Simulation summary

pristine NiAl (110) facet, surface Al atom (bonded to 6 Ni and 4 Al, and to F of the adsorbate; 0.1 Å above the adsorbate-free surface's top heavy atom; Al-Ni 2.46 to 2.62 Å, Al-Al 2.88 to 3.01 Å, Al-adsorbate F 1.70 Å; one of 2 alike) beside reacted SF6 (split into F3S (on Ni) and 3 × F (on Al)), coverage = 1.08/nm2
functional: RPBE ΔSCF on r2SCAN+rVV10 geometries
remark: its lab check passed, but had no case like this; other products may be lower
Al 2p3/2 binding energy shift relative to the substrate peak: 0.33 eV

clean α-Al2O3(0001) slab, surface Al atom (bonded to 5 O; 0.7 Å below the adsorbate-free surface's top heavy atom) beside reacted SiF2 (split into Si (on O) and 2 × F (on Al)), coverage = 0.73/nm2
functional: HSE06 ΔSCF on r2SCAN+rVV10 geometries
remark: its lab check passed, but had no case like this; other products may be lower
Al 2p3/2 binding energy shift relative to the substrate peak: 0.10 eV